Computed values

## Fd-3m Ge(100)/P4/nmm ThOSe(001) interface
r²SCAN+rVV10 with HSE06 band edges results
valence band offset of Ge with respect to ThOSe: 1.21 eV
conduction band offset of Ge with respect to ThOSe: 0.567 eV

## F-43m GaP(110) covered by P6₃/mmc Nb₂AlC(0001)
r²SCAN+rVV10 with HSE06 band edges results
remark: this method failed a lab check: a barrier's change between two metals on one substrate
electron injection barrier: 1.00 eV
hole injection barrier: 1.21 eV

## In₀.₃₁₂₅Al₀.₂₅Ga₀.₄₃₇₅As₀.₄₃₇₅P₀.₅₆₂₅–Ga₀.₈₁₂₅Al₀.₁₈₇₅As heterointerface on a (001) GaAs substrate
HSE06 + spin-orbit coupling results
conduction band offset of Ga0.8125Al0.1875As with respect to In0.3125Al0.25Ga0.4375As0.4375P0.5625: -0.110 eV
valence band offset of In0.3125Al0.25Ga0.4375As0.4375P0.5625 with respect to Ga0.8125Al0.1875As: -0.235 eV
theoretical band gap E_g of In₀.₃₁₂₅Al₀.₂₅Ga₀.₄₃₇₅As₀.₄₃₇₅P₀.₅₆₂₅: 1.88 eV
theoretical band gap E_g of Ga0.8125Al0.1875As: 1.53 eV

## P-3m1 Sc₂C(0001) deposited on P2₁/c As₂Se₃(010)
r²SCAN+rVV10 results
minimum distance across the interface d_min: 2.59 Å
interface dipole potential: -0.374 eV

## I4₁md NbAs(103) deposited on Pnma NdBO₃(100), lattice match 2
r²SCAN+rVV10 results
minimum distance across the interface d_min: 2.18 Å
interface dipole potential: 1.55 eV

## ZrGe₂ contact on AlAs(110)
r²SCAN with HSE06 band edges results
remark: this method failed a lab check: a barrier's change between two contacts on one III–V crystal; this method failed a lab check: a barrier's change between two nitrides or other such compounds on Si or Ge
electron injection barrier: 0.757 eV
hole injection barrier: 1.24 eV

## HfSiS/MoTe₂ monolayer junction
r²SCAN+rVV10 results
unrelaxed separation energy per unit area: 0.307 J m-2
out-of-plane spacing between the 2D layer and the electrode: 3.51 Å
work function Φ of the contact: 4.73 eV
shift of the vacuum level caused by the 2D overlayer: -0.0175 eV

## Pmn2₁ Ag₃PS₄(010)/R-3m Sb₂Te₃(0001) interface
r²SCAN+rVV10 with HSE06 band edges results
valence band offset of Ag₃PS₄ with respect to Sb₂Te₃: -0.922 eV
conduction band offset of Ag₃PS₄ with respect to Sb₂Te₃: 1.16 eV

## P63/mmc Hf(0001) on Pnma Cr3C2(001)
r²SCAN+rVV10 results
work of separation: 4.63 J m-2
minimum distance across the interface d_min: 2.40 Å
contact potential difference V_CPD: -0.134 eV

## Fd-3m LaPt₂(111) deposited on Fd-3m YPt₂(111), lattice match 2
r²SCAN+rVV10 results
work of separation: 3.65 J m-2
minimum distance across the interface d_min: 2.73 Å
contact potential difference V_CPD: 1.31 eV

## R-3m PtTe(0001) deposited on Fd-3m Ge(111), lattice match 2
r²SCAN+rVV10 results
minimum distance across the interface d_min: 2.70 Å
interface dipole potential: -0.131 eV

## Fm-3m NbN(100) deposited on Pnma YCuS₂(100)
r²SCAN+rVV10 results
minimum distance across the interface d_min: 2.42 Å
interface dipole potential: -1.16 eV